Simulation summary

| compound | symmetry | case | functional | remark | substitution energy [eV] |
|---|---|---|---|---|---|
| HfSe | I41md, No. 109 | lead substituting for hafnium (Pb_Hf), 1/18 substitution | mBEEF | doubtful: it includes the strain energy of another functional's geometry | 3.77 |
| Zr2Si | I4/mcm, No. 140 | aluminum substituting for zirconium (Al_Zr), 1/16 substitution | r²SCAN+SOC | - | 1.41 |